DFT results

- (010) In2BrI surface (Amm2), 9.3 Å thick film: r2SCAN+rVV10 calculated E_gap 1.5 eV